Calculated properties

CsGeAsTe3 (P2_1/m) | r²SCAN+rVV10 | abs(CQ) for Ge 29.6 MHz | highest NQR transition frequency for Ge 4.93 MHz | EFG tensor eigenvalue Vzz for As -2.33 ×10²¹ V/m² | As quadrupolar asymmetry parameter ηQ 0.66 | abs(CQ) for As 17.5 MHz | highest NQR transition frequency for As 9.36 MHz
Cr2Cu3Sb4 (P63/mmc) | r2SCAN | average volume per atom 18.5 A^3/atom